Simulation summary

According to DFT-r2SCAN, Na$_{2}$Pd$_{3}$Se$_{4}$ (Immm, #71) has a net magnetic moment of 0.00 μB per atom.
At the DFT-PBE level, Y$_{2}$NCl$_{3}$ (C2/c, #15) shows a net magnetic moment of 0.00 μB per atom.